First-principles data

AlB3N4 (space group #44)
functional: PBE+D3(BJ)
volume: 9.9 Å³/atom

La2YAl3O9 (space group #65), biaxially strained by +2.4% in the (001) plane
functional: SevenNet-0 (machine-learned potential)
volume: 11.1 Å³/atom